formula & space group & case & theory & remark & result \\
\hline
the gas-phase dissociative electron attachment e⁻ + Ru(allyl) → Ru + allyl⁻ & - & - & ωB97M-V//ωB97X-D3(BJ) & not checked against measurements; an atom's spin-orbit lowering may be too small & thermodynamic threshold energy at 0 K 2.29 eV \\
the gas-phase ion-pair formation e⁻ + Ni(CO)3(SMe2) → Ni(CO)2(SMe2)⁻ + CO⁺ + e⁻ & - & - & PBE0-D3(BJ)//ωB97X-D3(BJ) & not checked against measurements; the double hybrid and the other functionals disagree & thermodynamic threshold energy at 0 K 14.79 eV \\
dissociative electron attachment to gas-phase TaF2(NH2) yielding TaF(NH2)⁻ + F & - & - & ωB97M-V//ωB97X-D3(BJ) & not checked against measurements; a ground state's spin is unsure & thermodynamic threshold energy at 0 K 5.82 eV \\
the gas-phase reaction ZrCp(NMe2)3 + NH3 → Zr(NH2)(NMe2)3 + CpH & - & - & transition-state theory on CCSD(T)//PBE0-D3(BJ) & not checked against measurements; the barrier from the reactants' complex may be much higher & common logarithm of the pseudo-unimolecular rate constant in s⁻¹ at 200 °C with the co-reactant at 100 Pa -12.6; common logarithm of the pseudo-unimolecular rate constant in s⁻¹ at 300 °C with the co-reactant at 100 Pa -10.0; common logarithm of the pseudo-unimolecular rate constant in s⁻¹ at 400 °C with the co-reactant at 100 Pa -8.2 \\
2×1 reconstruction of the clean Si(001) surface & - & reaction AsH2C(CH3)3(g) → AsHC(CH3)3* + H* (dissociative adsorption) at neighbouring atoms of two dimers in one row (bare Si and bare Si), A = 2.36 nm² per surface cell & rev-vdW-DF2//r2SCAN+rVV10 & not checked against measurements; the path was followed in a higher electronic state & product energy referenced to the separated reactants -2.06 eV \\
gaseous SiHMe2Cl & - & name: chlorodimethylsilane & ωB97M-V//ωB97X-D3(BJ) & not checked against measurements; the ion is at best metastable & VDE (anion) 1.73 eV \\
Ti2CN & I41/amd, tetragonal & Co_Ti center, chemically ordered alloy & PBEsol on r2SCAN geometries & not checked against measurements & solution energy of Co relative to bulk Co and bulk Ti 4.68 eV \\
hydroxylated bixbyite In2O3 (111) slab, 3.4 bridging OH per nm², 0.6 OH per nm² replaced by Cl & - & reaction OH(surface) + 1/2 Cl2(g) → Cl(surface) + 1/2 O2(g) + 1/2 H2(g), surface area of 1.78 nm² per cell & HSE06//r2SCAN+rVV10 & not checked against measurements & average reaction energy from zero to this coverage 0.59 eV \\
aqueous reaction H3PO4 + In(OH)2(OGa(OH)2(H2O))(H2O) → P(O)(OH)2(OGa(OH)2(H2O)) + In(OH)3(H2O) & - & 1 M undissociated species in pure water, implicit solvent only & PBE0-D3(BJ)/SMD//B3LYP-D4 & checked against only a few measurements & Gibbs free energy of reaction at 25 °C -1.9 kJ mol⁻¹ \\
(-111)-oriented monoclinic ZrO2 after surface hydroxylation (4.5 × 10¹⁴ OH/cm² in bridging sites) & - & O atom (in HO2; bonded to H and O, and to Zr of the surface; donating an H bond to O) of reacted H2O2 (split into HO2 (on Zr) and H (on O)), coverage = 0.75/nm2 & r2SCAN on r2SCAN+rVV10 geometries & other products may be lower; less sure, as electrons probably drifted into a level that the hole pulls down & final-state Bader charge of O, including the core-hole charge -0.52 e; Bader electron gain ΔN of the adsorbate in response to core ionization (overestimates the transferred charge) 0.41 \\
clean 2×1 surface of pseudomorphic Si0.5Ge0.5(001) with the Si in-plane lattice parameter (in-plane strain −2.0%) & - & reaction AsH3(g) → AsH2* + H* (dissociative adsorption; AsH2 goes to the Ge atom and H to the Si atom) at the two atoms of one dimer (bare Si and bare Ge), A = 2.36 nm² per surface cell & HSE06-D3(BJ)//r2SCAN+rVV10 & not checked against measurements; one random arrangement of the alloy & product energy referenced to the separated reactants -2.27 eV \\
aqueous Ga-Sb scission with HF as the etching species (GaCl2(H2O)-SbH2 cluster for GaSb) & - & plus 3 explicit H2O, etchant conc. 1 M, route beginning with attachment of the incoming group to the metal & ωB97M-V/SMD//B3LYP-D4 & this method missed its lab check; includes the metal's uptake of water; the metal may hold too few waters & product-complex free energy at 25 °C, referenced to the free reactants -5.3 kJ mol⁻¹ \\
diamond-cubic Ge & - & Pt_Ge center, neutral charge state, defect density 1×10²⁰ cm⁻³ & r2SCAN + T-matrix and Boltzmann transport & this method missed its lab check; rough, as its electronic state depends on the k-points & lattice thermal conductivity κL at 300 K in the mass-only approximation for defect scattering 39.8 W/(m K); lattice thermal conductivity κL at 300 K including only the force-constant perturbation of the defect 20.8 W/(m K) \\
low-density a-InGaZnO4 model with ρ = 5.24 g·cm⁻³ & - & O atom (bonded to 2 In and 2 Zn; 3.61 Å from the defect) at an O vacancy holding two H (charge +2; as one H on metal and a hydroxyl; the missing O was bonded to 2 Ga and 2 Zn; nearest metals Ga at 1.8 Å, Ga at 1.9 Å, Zn at 2.6 Å, Zn at 3.4 Å and Zn at 3.6 Å) & r2SCAN & such values missed their lab check; a learned potential made the glass; includes a lasting rearrangement of the glass & NQCC C_Q for ¹⁷O -2.98 MHz; quadrupolar asymmetry 0.83 \\
InF3(01-12) & - & ligand transfer F* + AlCl(CH3)2 → Cl* + AlF(CH3)2, which hands Cl to a top In atom (originally bonded to 6 F), 1.17 nm² cell & rev-vdW-DF2//r2SCAN+rVV10 & r2SCAN+rVV10 missed its lab check on barriers; a higher saddle may lie on the way; a lower path may exist; other bonds change too; the barrier may be largely the molecule's release from another site; the saddle may be that of another motion & energy barrier of the back reaction from the adsorbed products 1.80 eV; overall energy barrier, desorption included (largest energy rise from any state to any later state) 2.47 eV \\
one Re atom on free-standing graphene with a single C vacancy & - & where it lands & r2SCAN+rVV10 & this method missed its lab check & normal distance to the central plane of the 2D layer 1.35 Å \\